Calculated properties

Within HSE06 on r2SCAN geometries, a Zn atom (bonded to 4 O; 3.89 Å from the defect) at interstitial H (charge -1; as H on metal; nearest metals Ga at 1.5 Å, Zn at 2.4 Å, Ga at 2.5 Å, Ga at 2.9 Å and Ga at 3.3 Å) in amorphous ternary oxide containing gallium and zinc in a mole ratio of 2 to 1 (remark: such values missed their lab check; a learned potential made the glass; usually not the lowest form at this charge) is found to have a C_Q(⁶⁷Zn) of 23.6 MHz.
A Zn atom (bonded to 5 O; 2.77 Å from the defect) at interstitial H (charge +1; as a hydroxyl; nearest metals In at 2.5 Å, Zn at 2.5 Å, Zn at 2.6 Å, Zn at 2.8 Å and Zn at 2.8 Å) in amorphous In-Zn oxide (In:Zn = 1:5) was studied in r²SCAN (remark: such values missed their lab check; a learned potential made the glass; includes a lasting rearrangement of the glass), where its C_Q(⁶⁷Zn) equals 8.3 MHz and its ηQ equals 0.68.
Within r²SCAN, a Zn atom (bonded to 4 O at 1.90 to 2.06 Å) (the higher in coupling of 2 such) in amorphous ternary oxide containing gallium and zinc in a mole ratio of 1 to 1 (pristine, quenched model 3) (remark: such values missed their lab check; a learned potential made the glass) is found to have a C_Q(⁶⁷Zn) of 24.9 MHz and a ηQ of 0.34.
A Zn atom (bonded to 4 O; 3.23 Å from the defect) at interstitial H (charge -1; as H on metal; nearest metals Zn at 1.6 Å, Zn at 1.8 Å, Zn at 3.1 Å, Zn at 3.2 Å and Ga at 3.3 Å) in amorphous ternary oxide containing gallium and zinc in a mole ratio of 1 to 5 was studied in HSE06 on r2SCAN geometries (remark: such values missed their lab check; a learned potential made the glass; usually not the lowest form at this charge), where its C_Q(⁶⁷Zn) equals -19.8 MHz.
Within LAK on r2SCAN geometries, a Zn atom (bonded to 4 O; 3.47 Å from the defect) at interstitial H (charge -1; as a hydroxyl; nearest metals Ga at 2.3 Å, Ga at 2.5 Å, Ga at 2.5 Å, Zn at 3.0 Å and Zn at 3.5 Å) in amorphous Ga-Zn oxide (Ga:Zn = 1:2) (remark: such values missed their lab check; a learned potential made the glass; metals trap two of the electrons, and in HSE06 such forms are almost never as stable as charge +1) is found to have a C_Q(⁶⁷Zn) of 35.6 MHz.
A Zn atom (bonded to 4 O; 3.12 Å from the defect) at an O vacancy with two H 4.3 Å away (charge 0; as two H on metals; the missing O was bonded to 4 In; the metals nearest to the vacant site are In at 2.2 Å, In at 2.7 Å, In at 2.7 Å, In at 2.9 Å and Zn at 3.0 Å) in amorphous ternary oxide containing indium and zinc in a mole ratio of 1 to 2 was studied in LAK on r2SCAN geometries (remark: such values missed their lab check; a learned potential made the glass; includes a lasting rearrangement of the glass), where its C_Q(⁶⁷Zn) equals 40.9 MHz.
Within HSE06 on r2SCAN geometries, a Zn atom (bonded to 4 O; 3.05 Å from the defect) at interstitial H (charge -1; as a hydroxyl; nearest metals Zn at 2.4 Å, Zn at 2.4 Å, Zn at 2.7 Å, Zn at 2.8 Å and Zn at 2.9 Å) in amorphous ternary oxide containing indium and zinc in a mole ratio of 1 to 3 (remark: such values missed their lab check; a learned potential made the glass; it may ionize in a larger cell; metals trap two of the electrons, and in HSE06 such forms are almost never as stable as charge +1; includes a lasting rearrangement of the glass) is found to have a C_Q(⁶⁷Zn) of -16.5 MHz.
Within HSE06 on r2SCAN geometries, a Zn atom (bonded to 4 O; to 5 O without the defect; 2.27 Å from the defect) at an O vacancy holding one H (charge -1; as H on metal; the missing O was bonded to 2 Ga and 2 Zn; nearest metals Zn at 1.3 Å, Ga at 1.9 Å, Ga at 2.4 Å, Zn at 2.5 Å and Zn at 2.9 Å) in a-In–Ga–Zn–O with cation ratio In:Ga:Zn = 1:1:4 (remark: such values missed their lab check; a learned potential made the glass; metals trap two of the electrons, and in HSE06 such forms are almost never as stable as charge +1) is found to have a C_Q(⁶⁷Zn) of 14.3 MHz.
Within LAK on r2SCAN geometries, a Zn atom (bonded to 4 O; 3.03 Å from the defect) at an O vacancy holding two H (charge 0; as two H on metals; the missing O was bonded to 3 In and 1 Zn; nearest metals In at 2.0 Å, In at 2.1 Å, Zn at 2.5 Å, In at 2.6 Å and Zn at 3.2 Å) in a-In–Ga–Zn–O with cation ratio In:Ga:Zn = 2:1:3 (remark: such values missed their lab check; a learned potential made the glass) is found to have a C_Q(⁶⁷Zn) of -24.6 MHz.
Within HSE06 on r2SCAN geometries, a Zn atom (bonded to 4 O; 3.76 Å from the defect) at interstitial H (charge -1; as H on metal; nearest metals Zn at 1.9 Å, In at 2.0 Å, Zn at 2.1 Å, Zn at 2.8 Å and In at 3.3 Å) in amorphous In-Zn oxide (In:Zn = 2:1) (remark: such values missed their lab check; a learned potential made the glass; usually not the lowest form at this charge) is found to have a C_Q(⁶⁷Zn) of 12.8 MHz.
Within HSE06 on r2SCAN geometries, a Zn atom (bonded to 4 O at 1.90 to 2.07 Å) in a-In–Ga–Zn–O with cation ratio In:Ga:Zn = 1:3:6 (pristine, quenched model 8) (remark: such values missed their lab check; a learned potential made the glass) is found to have a C_Q(⁶⁷Zn) of -27.0 MHz.
A Zn atom (bonded to 4 O at 1.91 to 2.05 Å) in amorphous ternary oxide containing indium and zinc in a mole ratio of 1 to 1 (pristine, quenched model 7) was studied in r²SCAN (remark: such values missed their lab check; a learned potential made the glass), where its C_Q(⁶⁷Zn) equals 26.2 MHz and its ηQ equals 0.71.